Computed values

r²SCAN+rVV10 predicts that monoclinic Cu2Ta2Se5 (space group #3) has a volume of 23 Å³ per atom. r2SCAN meta-GGA predicts that TiMo3Mn6Ge2 (space group P3m1) (remark: the magnetic order is undecided) has a largest site-resolved magnetic moment of 2.55 μB, a saturation magnetic polarisation J_s of 0.00 T, a Fermi-level spin polarization magnitude of 0.00 % and a FM stabilisation energy against the most favourable competing order of -71 meV per magnetic atom. r2SCAN meta-GGA gives Nb3Mn20C6 (space group Fm-3m) a calculated E_gap of 0.0 eV. r2SCAN meta-GGA gives orthorhombic CuGaAl2O5 (space group #47) a calculated E_gap of 1.6 eV. r2SCAN meta-GGA gives orthorhombic LiTi2N3 (space group #63) a volume of 11 Å³ per atom. r2SCAN meta-GGA gives orthorhombic Sr3O2 (space group #63) a volume of 26 Å³ per atom. HSE06 hybrid DFT gives rhombohedral Rb2LiSc3S6 (space group #160) a calculated E_gap of 1.2 eV. r2SCAN meta-GGA gives hexagonal Co4NiRh (space group #174) a largest site-resolved magnetic moment of 2.00 μB, a saturation magnetic polarisation J_s of 1.52 T, a Fermi-level spin polarization magnitude of 71 % and a FM stabilisation energy against the most favourable competing order of 154 meV per magnetic atom.